First-principles data

| compound | space group | case | functional | remark | calculated band gap [eV] |
|---|---|---|---|---|---|
| Ag8Cu(0001) | R-3 | 6.9 Å thin film | HISS | - | 0.0 |
| Y2CuAs2 | - | (11-20) film, about 8 Å thick (on the ordered crystal's own axes), with Ag for the outermost Cu | r²SCAN | - | 0.0 |
| AgCdInS3 | Cm | - | PBEsol | doubtful: the gap is so narrow that the bands may be crossed or inverted | 0.1 |
| NiCuAl2 | Fm-3m | (110) surface, 4.1 Å film | PBEsol | - | 0.0 |